DFT results

When an ordered monolayer of the sulfonic acid C4H10O3S (R-SO3H → RSO3* + H*, R = butyl, H* on a surface anion) on clean β-Ga₂O₃(010) (1.46 molecules per nm², 1 per cell) is calculated with rev-vdW-DF2 (remark: this kind of calculation missed its lab check; such changes were mostly too negative), the Φ_coated − Φ_uncoated (step in E_vac at zero band bending) is -0.56 eV.

When an ordered monolayer of the carboxylic acid C12H24O3 (R-COOH → RCOO* + ½ H2, R = 11-hydroxyundecyl) on bare RuAl(110) (5.32 molecules per nm², 2 per cell) is calculated with optB88-vdW on rev-vdW-DF2 geometries (remark: this kind of calculation missed its lab check; r2SCAN+rVV10's magnetism here may be an artefact; such changes were mostly too negative; noisy by about 0.05 eV), the work-function modification Δϕ due to the coating is -0.74 eV.

When an ordered monolayer of the alkyne C12H5F17 (R-C≡CH → RCC* + ½ H2, R = 1H,1H,2H,2H-perfluorodecyl) on bare Co(0001) substrate (3.81 molecules per nm², 2 per cell) is calculated with rev-vdW-DF2 (remark: this kind of calculation missed its lab check; such changes were mostly too negative), the work-function modification Δϕ due to the coating is 0.76 eV.

When an ordered monolayer of the aminosilane C10H16F9NSi (O-H* + R-SiMe2(NMe2) → O-SiMe2R* + HNMe2, R = 1H,1H,2H,2H-perfluorohexyl) on β-Si3N4(0001) with 6.0 OH and 6.0 NH per nm² (2 molecules per nm², 1 per cell) is calculated with optB88-vdW on rev-vdW-DF2 geometries (remark: this kind of calculation missed its lab check; such changes were mostly too negative), the Φ_coated − Φ_uncoated (step in E_vac at zero band bending) is -0.39 eV.

We ran r²SCAN+rVV10 on rev-vdW-DF2 geometries on an ordered monolayer of the phosphonic acid C12H27O3P (R-PO(OH)2 → RPO3H* + ½ H2, R = dodecyl) on bare Cu(110) substrate (4.46 molecules per nm², 2 per cell) (remark: this kind of calculation missed its lab check; such changes were mostly too negative; a thicker slab binds a little more weakly) and found that its work-function modification Δϕ due to the coating is -0.45 eV.

We ran r²SCAN+rVV10 on rev-vdW-DF2 geometries on an ordered monolayer of the alkyne C14H26 (R-C≡CH → RCC* + ½ H2, R = dodecyl) on bare Ni(111) substrate (4.81 molecules per nm², 1 per cell) (remark: this kind of calculation missed its lab check; such changes were mostly too negative) and found that its work-function modification Δϕ due to the coating is -1.25 eV.

When an ordered monolayer of the amine C10H6F17N (R-NH2 → RNH2*, R = 1H,1H,2H,2H-perfluorodecyl) on bare Ti(0001) substrate (3.37 molecules per nm², 1 per cell) is calculated with BEEF-vdW on rev-vdW-DF2 geometries (remark: this kind of calculation missed its lab check; r2SCAN+rVV10's magnetism here may be an artefact; such changes were mostly too negative; without spin, though the layer may be magnetic), the work-function modification Δϕ due to the coating is -1.13 eV.

When an ordered monolayer of the carboxylic acid C3H6O2 (R-COOH → RCOO* + ½ H2, R = ethyl) on bare Al(111) (4.84 molecules per nm², 1 per cell) is calculated with optB88-vdW on rev-vdW-DF2 geometries (remark: this kind of calculation missed its lab check; such changes were mostly too negative; noisy by about 0.05 eV; a thicker slab binds a little more weakly), the work-function modification Δϕ due to the coating is -1.69 eV.